Simulation summary

When cubic BAs (F-43m) (+1.5% biaxial strain in the (001) plane) is calculated with PET-OMat-S (machine-learned potential), the ΔE vs. the undeformed cell is 5.189 meV atom⁻¹ and the mean in-plane normal stress in the tension-positive convention is 3.972 GPa. When Si2CSn (Fmm2) (uniaxial [001] strain of -1%) is calculated with r²SCAN, the ΔE vs. the undeformed cell is 0.949 meV atom⁻¹ and the σ (uniaxial, tension positive) is -1.577 GPa. We ran GFN1-xTB (tight binding) on cubic boron phosphide (uniaxial [111] strain of +0.75%) and found that its ΔE vs. the undeformed cell is 0.749 meV atom⁻¹ and its σ (uniaxial, tension positive) is 2.662 GPa. When SiGe (P-6m2) (-3.6% biaxial strain in the (10-10) plane) is calculated with r²SCAN, the ΔE vs. the undeformed cell is 38.29 meV atom⁻¹ and the mean in-plane normal stress in the tension-positive convention is -8.166 GPa. We ran r2SCAN+rVV10 on 2H-tin disulfide (P-3m1) (biaxially strained by +1.5% in the (0001) plane, cell otherwise fixed) and found that its ΔE vs. the undeformed cell is 5.381 meV atom⁻¹ and its mean in-plane normal stress in the tension-positive convention is 2.440 GPa. When β-cristobalite silica (I-42d) (biaxially strained by +2% in the (001) plane, cell otherwise fixed) is calculated with Vashishta (force field), the ΔE vs. the undeformed cell is 1.848 meV atom⁻¹ and the mean in-plane normal stress in the tension-positive convention is 0.983 GPa. When galena (lead sulfide) (biaxial ε_∥ = +3.6%, (001) plane) is calculated with r²SCAN, the ΔE vs. the undeformed cell is 28.05 meV atom⁻¹ and the mean in-plane normal stress in the tension-positive convention is 4.297 GPa. We ran MACE-MPA-0 (machine-learned potential) on cesium auride (Pm-3m) (uniaxial [001] strain of -2.4%) and found that its ΔE vs. the undeformed cell is 1.232 meV atom⁻¹ and its σ (uniaxial, tension positive) is -0.394 GPa. When IrO2 (P42/mnm) (+1.2% biaxial strain in the (001) plane) is calculated with SevenNet-0 (machine-learned potential), the ΔE vs. the undeformed cell is 2.286 meV atom⁻¹ and the mean in-plane normal stress in the tension-positive convention is 2.823 GPa. We ran GGA-PBE on gallium nitride (biaxial ε_∥ = -1%, (0001) plane) and found that its ΔE vs. the undeformed cell is 3.439 meV atom⁻¹ and its mean in-plane normal stress in the tension-positive convention is -4.199 GPa. When antifluorite sodium selenide (biaxial ε_∥ = +3%, (001) plane) is calculated with GGA-PBE, the ΔE vs. the undeformed cell is 6.102 meV atom⁻¹ and the mean in-plane normal stress in the tension-positive convention is 1.405 GPa. We ran PET-OMat-S (machine-learned potential) on ZrO2 (P42/nmc) (+3% uniaxial strain along [110], other dimensions held) and found that its ΔE vs. the undeformed cell is 13.16 meV atom⁻¹ and its σ (uniaxial, tension positive) is 11.89 GPa.